Relaxed structures from a DFT study of the gas-phase protolysis GaF3 + CH3C(O)OH → Ga(CH3C(O)O)F2 + HF

They can include metastable forms and fragments. Learned potentials proposed many of the starting structures.

A free molecule (2 C, 2 F, 1 Ga, 3 H and 2 O atoms, singlet), relaxed in ωB97X-D3(BJ):
10
pbc="F F F"
Ga 1.717 0.613 0.856
C -1.523 -0.554 -0.754
H -1.322 -1.324 -1.509
H -1.958 0.321 -1.263
H -2.232 -0.91 0.004
C -0.248 -0.117 -0.114
O 0.846 -0.054 -0.772
O -0.195 0.242 1.112
F 2.124 2.305 0.82
F 2.792 -0.522 1.622

The reactants' complex (2 C, 3 F, 1 Ga, 4 H and 2 O atoms, singlet), relaxed in ωB97X-D3(BJ):
12
pbc="F F F"
Ga -0.356 -2.175 -0.205
F -1.713 -2.754 0.728
F -0.849 -1.484 -1.812
F 1.124 -3.097 -0.292
C 0.533 1.885 0.797
H -0.085 2.752 0.531
H 0.515 1.694 1.876
H 1.569 2.096 0.488
C 0.075 0.673 0.051
O 0.135 -0.457 0.584
O -0.345 0.874 -1.157
H -0.603 -0.008 -1.59
